First-principles data

We ran r2SCAN on monoclinic Ag1 La2 Rh1 (No. 11) and found that its nearest neighbours (Ag–Ag) is 2.88 Å and its nearest neighbours (La–Rh) is 2.91 Å. We ran r2SCAN on orthorhombic Au3 Cu1 Zn8 (No. 69) and found that its nearest neighbours (Cu–Zn) is 2.52 Å and its nearest neighbours (Au–Zn) is 2.61 Å. When orthorhombic potassium chlorate (No. 62) is calculated with r2SCAN, the nearest neighbours (Cl–O) is 1.49 Å and the nearest neighbours (K–O) is 2.81 Å. We ran r²SCAN+rVV10 on monoclinic C8H8F4I2N2 (No. 14) and found that its nearest neighbours (C–H) is 1.09 Å, its nearest neighbours (C–N) is 1.15 Å, its nearest neighbours (C–F) is 1.34 Å and its nearest neighbours (C–I) is 2.17 Å.